Task: estimate the r²SCAN result for Y3CuZn [Cmcm].
Answer: DOS at the Fermi level 0.72 per eV per atom